Computed values

Q: What does PBEsol on HSE06 geometries give for an O vacancy with added F (charge +1; 2.6 Å into the amorphous In3GaZn2O8 from the interface; nearest its centre are F at 0.0 Å, In at 2.1 Å and In at 2.4 Å) in a stack of a-Al₂O₃/a-In₃GaZn₂O₈ stack (remark: atoms' shifts narrowly missed their lab check; one small model of the interface)?
A: The initial-state In 3d XPS shift produced by the defect at a single atomic site 2.1 Å from its center is 0.50 eV, the initial-state In 3d XPS shift produced by the defect at a single atomic site 2.4 Å from its center is 0.65 eV, the initial-state In 3d XPS shift produced by the defect at a single atomic site 2.5 Å from its center is 0.36 eV, the initial-state Zn 2p XPS shift produced by the defect at a single atomic site 2.5 Å from its center is 0.69 eV, the initial-state O 1s XPS shift produced by the defect at a single atomic site 2.7 Å from its center is 0.26 eV and the initial-state ΔBE(O 1s) due to the defect (single atom, lower ΔBE of 2 site types 2.8 Å from defect center) is 0.52 eV.